Simulation summary

Q: What does DD-PBE0 on HSE06 geometries give for a Fe interstitial (Fe_i) in monoclinic HfO2 (charge +1, spin 3/2, about Ci symmetry, nucleus: Hf with 7 O at 2.08 to 2.26 Å and 1 Fe at 2.48 Å, 2.48 Å from the atom with the most spin, mean of 2 alike) (remark: hardly checked against measurements for such a metal; the isotropic part lacks core polarization)?
A: The isotropic ¹⁷⁷Hf hyperfine coupling a is -5.93 MHz and the axial ¹⁷⁷Hf hyperfine coupling b (A∥ = a + 2b) is -0.51 MHz.